First-principles data

formula  space group  method  remark  result  measured
NbY$_3$O$_7$  #2  HSE06  -  high-frequency dielectric constant 4.16; n 2.04; Δn 0.067; reflectance R (hν < E$_g$) 0.117; optical polarizability 17.9 Å³ per formula unit  -
Al$_5$Gd$_3$O$_{12}$  #230  HSE06  -  high-frequency dielectric constant 3.39; n 1.84; Δn 0.000; reflectance R (hν < E$_g$) 0.088; optical polarizability 23.5 Å³ per formula unit  -
BaAg2F4  I41/a  r²SCAN  has imaginary modes  high-frequency dielectric constant 2.91; n 1.71; Δn 0.024; reflectance R (hν < E$_g$) 0.068; optical polarizability 11.4 Å³ per formula unit; ω$_{LO}$,max 376 cm⁻¹  -
MoO$_3$-II  #11  r2SCAN and r2SCAN+rVV10  -  high-frequency dielectric constant 5.07; ε$_{ion}$ 10.5; n 2.25; Δn 0.383; reflectance R (hν < E$_g$) 0.148; optical polarizability 6.79 Å³ per formula unit  MoO3 (Pnma): electronic permittivity = 5.7, refractive index = 2.3
Ti$_8$Sr$_7$BaO$_{24}$  #221  r²SCAN  has imaginary modes  high-frequency dielectric constant 5.69; n 2.39; Δn 0.000; reflectance R (hν < E$_g$) 0.168; optical polarizability 70.1 Å³ per formula unit; ω$_{LO}$,max 769 cm⁻¹  -
Ag$_2$BaSiTe$_2$Se$_2$  #5  r2SCAN and r2SCAN+rVV10  -  high-frequency dielectric constant 7.59; ε$_{ion}$ 9.50; n 2.76; Δn 0.269; reflectance R (hν < E$_g$) 0.219; optical polarizability 37.3 Å³ per formula unit  -
CrP$_3$O$_9$  #15  HSE06  -  high-frequency dielectric constant 2.73; n 1.65; Δn 0.020; reflectance R (hν < E$_g$) 0.060; optical polarizability 13.9 Å³ per formula unit  -
Er$_2$ZnS$_2$O$_{14}$Te$_2$  #2  HSE06  -  high-frequency dielectric constant 3.17; n 1.78; Δn 0.095; reflectance R (hν < E$_g$) 0.079; optical polarizability 28.1 Å³ per formula unit  -
Sr$_2$SiTe$_2$S$_2$  #11  HSE06  -  high-frequency dielectric constant 5.71; n 2.39; Δn 0.145; reflectance R (hν < E$_g$) 0.168; optical polarizability 28.8 Å³ per formula unit  -
Zr$_2$Na$_5$F$_{13}$  #12  HSE06  -  high-frequency dielectric constant 1.99; n 1.41; Δn 0.009; reflectance R (hν < E$_g$) 0.029; optical polarizability 15.6 Å³ per formula unit  -
MgFeSe$_2$O$_8$  #119  HSE06  -  high-frequency dielectric constant 3.14; n 1.77; Δn 0.116; reflectance R (hν < E$_g$) 0.077; optical polarizability 13.9 Å³ per formula unit  -
Sr$_3$GeN$_3$  #148  HSE06  -  high-frequency dielectric constant 5.99; n 2.45; Δn 0.412; reflectance R (hν < E$_g$) 0.176; optical polarizability 19.8 Å³ per formula unit  -
Sr2Cu(BO3)2  P21/c  HSE06  -  high-frequency dielectric constant 3.05; n 1.75; Δn 0.085; reflectance R (hν < E$_g$) 0.074; optical polarizability 13.1 Å³ per formula unit  -
Pr$_4$K$_5$Si$_4$O$_{16}$F  #82  r²SCAN  -  high-frequency dielectric constant 3.08; ε$_{ion}$ 7.25; n 1.76; Δn 0.005; reflectance R (hν < E$_g$) 0.075; optical polarizability 41.6 Å³ per formula unit  -
AlHg$_2$CuTe$_4$  #31  r2SCAN and r2SCAN+rVV10  -  high-frequency dielectric constant 10.7; ε$_{ion}$ 4.71; n 3.27; Δn 0.083; reflectance R (hν < E$_g$) 0.282; optical polarizability 44.6 Å³ per formula unit  -
ScCaF$_5$  #71  r²SCAN  -  high-frequency dielectric constant 2.08; n 1.44; Δn 0.035; reflectance R (hν < E$_g$) 0.033; optical polarizability 7.03 Å³ per formula unit; ω$_{LO}$,max 669 cm⁻¹  -
C$_{10}$H$_{14}$CdN$_4$O$_4$  #2  r2SCAN and r2SCAN+rVV10  -  high-frequency dielectric constant 2.61; ε$_{ion}$ 1.53; n 1.61; Δn 0.189; reflectance R (hν < E$_g$) 0.055; optical polarizability 25.6 Å³ per formula unit  -
PdY$_2$SrO$_5$  #127  r²SCAN  has imaginary modes  high-frequency dielectric constant 4.86; ε$_{ion}$ 42.8; n 2.20; Δn 0.119; reflectance R (hν < E$_g$) 0.141; optical polarizability 16.2 Å³ per formula unit  -
LiH$_3$As$_2$O$_7$  #12  r²SCAN  -  high-frequency dielectric constant 2.73; ε$_{ion}$ 3.28; n 1.65; Δn 0.050; reflectance R (hν < E$_g$) 0.060; optical polarizability 11.6 Å³ per formula unit  -
α-Rb$_2$C$_2$O$_4$  -  r²SCAN  -  high-frequency dielectric constant 2.33; ε$_{ion}$ 3.60; n 1.53; Δn 0.040; reflectance R (hν < E$_g$) 0.043; optical polarizability 9.80 Å³ per formula unit  -
BaCaVO(PO4)2  P21/c  HSE06  -  high-frequency dielectric constant 2.98; n 1.73; Δn 0.024; reflectance R (hν < E$_g$) 0.071; optical polarizability 17.3 Å³ per formula unit  -
Ag$_2$S$_3$  #43  r2SCAN and r2SCAN+rVV10  has imaginary modes  high-frequency dielectric constant 7.10; ε$_{ion}$ 2.89; n 2.66; Δn 0.580; reflectance R (hν < E$_g$) 0.206; optical polarizability 17.9 Å³ per formula unit  -
orthorhombic CsPbCl3  Pnma  HSE06  -  high-frequency dielectric constant 3.42; n 1.85; Δn 0.032; reflectance R (hν < E$_g$) 0.089; optical polarizability 18.4 Å³ per formula unit  -
AgCa$_2$F$_6$  #2  r2SCAN and HSE06  -  high-frequency dielectric constant 2.47; ε$_{ion}$ 4.84; n 1.57; Δn 0.183; reflectance R (hν < E$_g$) 0.049; optical polarizability 9.61 Å³ per formula unit  -
Li$_2$GeVO$_5$  #129  HSE06  -  high-frequency dielectric constant 3.32; n 1.82; Δn 0.072; reflectance R (hν < E$_g$) 0.085; optical polarizability 9.94 Å³ per formula unit  -
InTbO$_3$  #185  HSE06  -  high-frequency dielectric constant 3.84; n 1.96; Δn 0.030; reflectance R (hν < E$_g$) 0.105; optical polarizability 8.19 Å³ per formula unit  -
AgLaTeS  #166  r2SCAN and r2SCAN+rVV10  -  high-frequency dielectric constant 7.95; ε$_{ion}$ 7.36; n 2.82; Δn 0.003; reflectance R (hν < E$_g$) 0.227; optical polarizability 18.5 Å³ per formula unit  -
MnSrSeO$_6$  #149  HSE06  -  high-frequency dielectric constant 3.96; n 1.99; Δn 0.370; reflectance R (hν < E$_g$) 0.110; optical polarizability 13.4 Å³ per formula unit  -
Tl$_6$SCl$_4$  #128  r2SCAN and r2SCAN+rVV10  -  high-frequency dielectric constant 6.17; ε$_{ion}$ 17.1; n 2.48; Δn 0.152; reflectance R (hν < E$_g$) 0.182; optical polarizability 47.8 Å³ per formula unit  -
Y$_4$SrSi$_3$O$_{13}$  #173  HSE06  -  high-frequency dielectric constant 3.26; n 1.81; Δn 0.015; reflectance R (hν < E$_g$) 0.082; optical polarizability 26.9 Å³ per formula unit  -
β-GaCuO$_2$  -  HSE06  -  high-frequency dielectric constant 4.12; n 2.03; Δn 0.067; reflectance R (hν < E$_g$) 0.116; optical polarizability 5.80 Å³ per formula unit  -
PtLi$_2$H$_6$  #225  r²SCAN  -  high-frequency dielectric constant 3.85; ε$_{ion}$ 8.49; n 1.96; Δn 0.000; reflectance R (hν < E$_g$) 0.105; optical polarizability 8.71 Å³ per formula unit  -